First-principles data

- scandium bismuth ruthenium oxide Sc2BiRuO6 [R3, no. 146]: PBE net magnetic moment μ 0.10 μ_B/atom
- strontium niobium zirconium oxide Sr2NbZrO6 [P4/mmm, no. 123]: SevenNet-l3i5 (machine-learned potential) heat of formation -2.95 eV/atom
- GeSi2C3 [P3m1]: LAK average volume per atom 11.4 A^3/atom
- magnesium manganese oxide Mg2Mn3O8 [Pmn21, no. 31]: PBE+U cell parameter a 5.850 Å, unit-cell edge length b 4.970 Å, c-axis lattice parameter 9.460 Å
- ordered KTa0.5Nb0.5O3 [P4/mmm, no. 123]: MACE-MPA-0 (machine-learned potential) frequency of the lowest Γ-point optical mode (negative values denote imaginary frequencies) -183.9 cm^-1
- Ca3Co8Sb4 [Fm-3m]: PBE cell parameter a 12.68 Å
- titanium cobalt silicide Ti2CoSi [F-43m, no. 216], +1% biaxial strain in the (001) plane: MACE-MPA-0 (machine-learned potential) total energy per atom referenced to zero strain 1.219 meV atom⁻¹, average in-plane stress (tensile positive) 1.465 GPa
- Hf3ZrS4Se4 [P3m1]: r2SCAN computed bandgap energy 0.80 eV